Computed values

When Be4SiGe3P2Sb2As4 (P1, #1) is calculated with B1WC (remark: doubtful: it includes the strain energy of another functional's geometry), the energy relative to the composition-weighted average of Be2Ge2PSbAs2 and Be2Si2PSbAs2 in their P1 forms is 0.164 meV atom⁻¹.